Calculations on Cu1 K2 Se4 Ta1 (No. 111) with DFT-HSE06 yield a theoretical smallest direct gap of 3.01 eV, a crystallographic density Dx of 2.82 g cm⁻³ and an energy above the lowest-energy combination of other phases of 43 meV per atom.

Calculations on ordered BSe₀.₅S₀.₅ (No. 166) with DFT-HSE06 yield a theoretical smallest direct gap of 3.63 eV.

With DFT-HSE06, we obtain for Lu1 O8 Ta1 V1 Y1 (No. 82) a theoretical smallest direct gap of 4.49 eV.

With DFT-HSE06, we obtain for Ca2 Cl6 Sr1 (No. 15) a theoretical smallest direct gap of 6.43 eV.

Calculations on tungsten trifluoride (WF₃) (No. 221) with DFT-HSE06 yield a theoretical smallest direct gap of 3.88 eV and a crystallographic density Dx of 5.81 g cm⁻³.

Calculations on BiInBr4 (I41/a) with DFT-HSE06 yield a theoretical smallest direct gap of 2.54 eV.

Calculations on Au1 K2 Rb2 Sb1 (No. 187) with DFT-HSE06 yield a theoretical smallest direct gap of 1.33 eV.

Calculations on cesium auride oxide (Cs₃AuO) (No. 194) with DFT-HSE06 yield a theoretical smallest direct gap of 2.44 eV.

Calculations on KLi2CuO2 (I4mm) with DFT-HSE06 yield a theoretical smallest direct gap of 4.99 eV.

Calculations on F6 Li2 Mg1 Sr1 (No. 146) with DFT-HSE06 yield a theoretical smallest direct gap of 9.50 eV, a crystallographic density Dx of 3.38 g cm⁻³ and an energy above the lowest-energy combination of other phases of 79 meV per atom.

With DFT-HSE06, we obtain for SrGaGeH (P3m1) a theoretical smallest direct gap of 1.32 eV.

With DFT-HSE06, we obtain for Cu1 Li5 S3 (No. 66) a theoretical smallest direct gap of 3.43 eV.